crystal	symmetry	functional	cell volume per atom [Å³/atom]
BeZn3S4	R3m	SevenNet-0+D3(BJ) (machine-learned potential)	18.1